Calculated properties

When AgAlTe2O8 in C2/m is calculated with r2SCAN meta-GGA, the calculated band gap is 0.94 eV.
We ran HISS on orthorhombic NbVC in Cmmm, No. 65 and found that its calculated band gap is 0.00 eV.
We ran HISS on hexagonal ScTiSnN in P-6m2, No. 187 and found that its calculated band gap is 0.00 eV.
We ran HSE06 hybrid DFT on tetragonal MgInAlSe4 in I-4, No. 82 and found that its calculated band gap is 2.83 eV.
We ran HISS on cubic Ti6PdCd in Pm-3, No. 200 and found that its calculated band gap is 0.00 eV.
We ran HSE06 hybrid DFT on Na2YBiO4 in P2/m (at 5 GPa) and found that its calculated band gap is 3.21 eV.
We ran HSE03 on orthorhombic Y3GaSe2 in Immm, No. 71 (+2% biaxial strain in the (001) plane, other dimensions held) and found that its calculated band gap is 0.00 eV.
When monoclinic LuWO4 in P2/c, No. 13 (+1.6% biaxial strain in the (010) plane) is calculated with HSE06 hybrid DFT, the calculated band gap is 0.00 eV.